Computed values

crystal & case & method & remark & surface-normal component of the infrared intensity per cell [km/mol] \\
\hline
clean Si(111)-2×2 with adatoms & band of the symmetric Si-H stretch of SiH2 bonded to C and Si (one mode per cell) at the reacting site after the step SiH3CH3(g) → SiH2CH3* + H* (at an adatom and the nearest rest atom (bare Si and bare Si)), 1.5 nm² cell & rev-vdW-DF2 & not checked against measurements; the product may have lower forms & 9.2 \\